| crystal | space group | case | method | computed electronic band gap [eV] | expt. |
|---|---|---|---|---|---|
| ScZrCdZn | P4mm, no. 99 | - | PBEsol+SOC | 0.00 | - |
| NiRh5 | P-6m2, no. 187 | - | PBEsol | 0.00 | - |
| H2Hg2O3 | P-3m1, no. 164 | - | BEEF-vdW | 0.00 | - |
| Zr3NiO | Cmcm, no. 63 | - | HSE06 | 0.00 | - |
| Zr3PdAu5Al3 | Imm2, no. 44 | - | HSEsol+SOC | 0.00 | - |
| Cs5CuO2Te | P4/mmm | at 1 GPa | MN15-L | 0.00 | - |
| Co2Si2Ge | P-3m1 | on the lattice of Co2Ga2Ge | HSE12 | 0.00 | - |
| chalcopyrite ZnGeAs2 | - | - | TM | 0.56 | band gap 1.15 eV (chalcopyrite, at Γ) |
| HfTiSe2Te2 | P2/m, no. 10 | - | optB88-vdW | 0.00 | - |
| Rb2AuBr | Cmcm, no. 63 | - | r2SCAN+SOC | 0.59 | - |
| Cu2ZrAs2 | P-3m1 | - | HSE12 | 0.00 | - |
| MgScPtZn | F-43m, no. 216 | - | LDA | 0.00 | - |